Q: What does DD-PBE0 on HSE06 geometries give for the complex formed by Be at the Ga position and Fe at the Ga position in GaN (charge -1, spin 5/2, about C1 symmetry, nucleus: Ga with 4 N at 1.93 to 1.97 Å, 3.12 Å from the atom with the most spin, mean of 2 alike)?
A: The e²qQ/h for ⁶⁹Ga is -8.29 MHz and the net unpaired spin inside the atomic Voronoi polyhedron is 0.012 electrons.

Task: estimate the r2SCAN on HSE06 geometries result for N on O's site next to Zn on Ga's site in β-Ga2O3 in C2/m (charge +2, spin 1, on the Ga site with 4 O at a mean 1.84 Å and the O site with 3 Ga at a mean 1.91 Å, about C1 symmetry, nucleus: Ga with 4 O at 1.78 to 2.05 Å, 2.77 Å from the atom with the most spin) (remark: the ground state is unsure).
Answer: e²qQ/h for ⁶⁹Ga 68.1 MHz and net unpaired spin inside the atomic Voronoi polyhedron 0.020 electrons